Calculated properties

compound & symmetry & case & theory & remark & result \\
\hline
rhombohedral GePTe$_{3}$ & R$\bar{3}$ & +3% biaxial strain in (0001), no Poisson relaxation & vdW-DF3-opt2 & without LO-TO splitting & highest optical phonon frequency at Γ 277 cm⁻¹ \\
In2Te & Cmcm & - & DFT-r2SCAN & - & D(E) averaged from about 0.2 eV below to about 0.2 eV above E$_{F}$ 0.351 states/eV per atom \\